## Ti₂Ag [#139], r2SCAN structure
r2SCAN + Boltzmann transport with a constant mean free path results
remark: not checked against measurements
transverse ordinary magnetoresistance Δρ/ρ0 (three-axis mean, B × mean free path = 100 T·nm): 0.30 %
transverse ordinary magnetoresistance Δρ/ρ0 (three-axis mean, B × mean free path = 1000 T·nm): 15 %
three-axis-averaged longitudinal orbital magnetoresistance at Bλ = 100 T·nm: 0.21 %
three-axis-averaged longitudinal orbital magnetoresistance at Bλ = 1000 T·nm: 11 %

## face-centered cubic Ba, r2SCAN structure
PBEsol + Boltzmann transport with a constant mean free path results
remark: not checked against measurements; the lattice has imaginary phonons at 295 K in one or more functionals
transverse ordinary magnetoresistance Δρ/ρ0 (three-axis mean, B × mean free path = 100 T·nm): 2.0 %
transverse ordinary magnetoresistance Δρ/ρ0 (three-axis mean, B × mean free path = 1000 T·nm): 90 %
three-axis-averaged longitudinal orbital magnetoresistance at Bλ = 100 T·nm: 1.5 %
three-axis-averaged longitudinal orbital magnetoresistance at Bλ = 1000 T·nm: 40 %

## LuOs2Si2 [I4/mmm], r2SCAN structure
HSE06 + Boltzmann transport with a constant mean free path results
remark: not checked against measurements
transverse ordinary magnetoresistance Δρ/ρ0 (three-axis mean, B × mean free path = 100 T·nm): 0.73 %
transverse ordinary magnetoresistance Δρ/ρ0 (three-axis mean, B × mean free path = 1000 T·nm): 20 %
three-axis-averaged longitudinal orbital magnetoresistance at Bλ = 100 T·nm: 0.28 %
three-axis-averaged longitudinal orbital magnetoresistance at Bλ = 1000 T·nm: 8.5 %

## MgZn2-type ZrRu₂, r2SCAN structure
HSE06 + Boltzmann transport with a constant mean free path results
remark: not checked against measurements
transverse ordinary magnetoresistance Δρ/ρ0 (three-axis mean, B × mean free path = 100 T·nm): 2.6 %
transverse ordinary magnetoresistance Δρ/ρ0 (three-axis mean, B × mean free path = 1000 T·nm): 64 %
three-axis-averaged longitudinal orbital magnetoresistance at Bλ = 100 T·nm: 1.1 %
three-axis-averaged longitudinal orbital magnetoresistance at Bλ = 1000 T·nm: 21 %

## CrB-type YGe, r2SCAN structure, axes c < a < b
HSE06 + Boltzmann transport with a constant mean free path results
remark: not checked against measurements
transverse ordinary magnetoresistance Δρ/ρ0 (three-axis mean, B × mean free path = 100 T·nm): 0.68 %
transverse ordinary magnetoresistance Δρ/ρ0 (three-axis mean, B × mean free path = 1000 T·nm): 29 %
three-axis-averaged longitudinal orbital magnetoresistance at Bλ = 100 T·nm: 0.41 %
three-axis-averaged longitudinal orbital magnetoresistance at Bλ = 1000 T·nm: 18 %

## Y₂Rh₃Ge [#166], r2SCAN structure
r2SCAN+SOC + Boltzmann transport with a constant mean free path results
remark: not checked against measurements
transverse ordinary magnetoresistance Δρ/ρ0 (three-axis mean, B × mean free path = 100 T·nm): 0.68 %
transverse ordinary magnetoresistance Δρ/ρ0 (three-axis mean, B × mean free path = 1000 T·nm): 25 %
three-axis-averaged longitudinal orbital magnetoresistance at Bλ = 100 T·nm: 0.43 %
three-axis-averaged longitudinal orbital magnetoresistance at Bλ = 1000 T·nm: 19 %

## CaGa₂ [#194], r2SCAN structure
LAK + Boltzmann transport with a constant mean free path results
remark: not checked against measurements
transverse ordinary magnetoresistance Δρ/ρ0 (three-axis mean, B × mean free path = 100 T·nm): 1.9 %
transverse ordinary magnetoresistance Δρ/ρ0 (three-axis mean, B × mean free path = 1000 T·nm): 100 %
three-axis-averaged longitudinal orbital magnetoresistance at Bλ = 100 T·nm: 0.23 %
three-axis-averaged longitudinal orbital magnetoresistance at Bλ = 1000 T·nm: 5.2 %

## LuNi4P2 [P42/mnm], r2SCAN structure
PBEsol + Boltzmann transport with a constant mean free path results
remark: not checked against measurements
transverse ordinary magnetoresistance Δρ/ρ0 (three-axis mean, B × mean free path = 100 T·nm): 3.3 %
transverse ordinary magnetoresistance Δρ/ρ0 (three-axis mean, B × mean free path = 1000 T·nm): 66 %
three-axis-averaged longitudinal orbital magnetoresistance at Bλ = 100 T·nm: 1.7 %
three-axis-averaged longitudinal orbital magnetoresistance at Bλ = 1000 T·nm: 25 %

## Pd₄S [#114], r2SCAN structure
PBEsol + Boltzmann transport with a constant mean free path results
remark: not checked against measurements
transverse ordinary magnetoresistance Δρ/ρ0 (three-axis mean, B × mean free path = 100 T·nm): 1.4 %
transverse ordinary magnetoresistance Δρ/ρ0 (three-axis mean, B × mean free path = 1000 T·nm): 41 %
three-axis-averaged longitudinal orbital magnetoresistance at Bλ = 100 T·nm: 0.69 %
three-axis-averaged longitudinal orbital magnetoresistance at Bλ = 1000 T·nm: 14 %

## IrBi₂ [#14], r2SCAN structure, axes b < a < c
r2SCAN+SOC + Boltzmann transport with a constant mean free path results
remark: not checked against measurements; without dispersion, so weakly bound layers or chains may lie too far apart; its Fermi surface is small, so slight doping could change this greatly
transverse ordinary magnetoresistance Δρ/ρ0 (three-axis mean, B × mean free path = 100 T·nm): 5.1 %
transverse ordinary magnetoresistance Δρ/ρ0 (three-axis mean, B × mean free path = 1000 T·nm): 280 %
three-axis-averaged longitudinal orbital magnetoresistance at Bλ = 100 T·nm: 0.50 %
three-axis-averaged longitudinal orbital magnetoresistance at Bλ = 1000 T·nm: 5.0 %

## TiS [P-6m2], r2SCAN structure
HSE06 + Boltzmann transport with a constant mean free path results
remark: not checked against measurements
transverse ordinary magnetoresistance Δρ/ρ0 (three-axis mean, B × mean free path = 100 T·nm): 0.95 %
transverse ordinary magnetoresistance Δρ/ρ0 (three-axis mean, B × mean free path = 1000 T·nm): 75 %
three-axis-averaged longitudinal orbital magnetoresistance at Bλ = 100 T·nm: 0.024 %
three-axis-averaged longitudinal orbital magnetoresistance at Bλ = 1000 T·nm: 0.71 %

## Mg₂Rh₅GeB₂ [#127], r2SCAN structure
PBEsol + Boltzmann transport with a constant mean free path results
remark: not checked against measurements
transverse ordinary magnetoresistance Δρ/ρ0 (three-axis mean, B × mean free path = 100 T·nm): 4.8 %
transverse ordinary magnetoresistance Δρ/ρ0 (three-axis mean, B × mean free path = 1000 T·nm): 90 %
three-axis-averaged longitudinal orbital magnetoresistance at Bλ = 100 T·nm: 2.3 %
three-axis-averaged longitudinal orbital magnetoresistance at Bλ = 1000 T·nm: 39 %

## BaPt₅ [#191], r2SCAN structure
HSE06 + Boltzmann transport with a constant mean free path results
remark: not checked against measurements
transverse ordinary magnetoresistance Δρ/ρ0 (three-axis mean, B × mean free path = 100 T·nm): 3.1 %
transverse ordinary magnetoresistance Δρ/ρ0 (three-axis mean, B × mean free path = 1000 T·nm): 56 %
three-axis-averaged longitudinal orbital magnetoresistance at Bλ = 100 T·nm: 1.3 %
three-axis-averaged longitudinal orbital magnetoresistance at Bλ = 1000 T·nm: 14 %

## La₃Ru₈B₆ [#69], r2SCAN structure, axes a < b < c
PBEsol + Boltzmann transport with a constant mean free path results
remark: not checked against measurements
transverse ordinary magnetoresistance Δρ/ρ0 (three-axis mean, B × mean free path = 100 T·nm): 3.6 %
transverse ordinary magnetoresistance Δρ/ρ0 (three-axis mean, B × mean free path = 1000 T·nm): 65 %
three-axis-averaged longitudinal orbital magnetoresistance at Bλ = 100 T·nm: 1.4 %
three-axis-averaged longitudinal orbital magnetoresistance at Bλ = 1000 T·nm: 20 %

## delta′-Ti₂N, r2SCAN structure
LAK + Boltzmann transport with a constant mean free path results
remark: not checked against measurements
transverse ordinary magnetoresistance Δρ/ρ0 (three-axis mean, B × mean free path = 100 T·nm): 1.8 %
transverse ordinary magnetoresistance Δρ/ρ0 (three-axis mean, B × mean free path = 1000 T·nm): 42 %
three-axis-averaged longitudinal orbital magnetoresistance at Bλ = 100 T·nm: 0.72 %
three-axis-averaged longitudinal orbital magnetoresistance at Bλ = 1000 T·nm: 14 %

## W2As3 [C2/m], r2SCAN structure, axes b < c < a
PBEsol + Boltzmann transport with a constant mean free path results
remark: not checked against measurements
transverse ordinary magnetoresistance Δρ/ρ0 (three-axis mean, B × mean free path = 100 T·nm): 2.3 %
transverse ordinary magnetoresistance Δρ/ρ0 (three-axis mean, B × mean free path = 1000 T·nm): 79 %
three-axis-averaged longitudinal orbital magnetoresistance at Bλ = 100 T·nm: 1.2 %
three-axis-averaged longitudinal orbital magnetoresistance at Bλ = 1000 T·nm: 31 %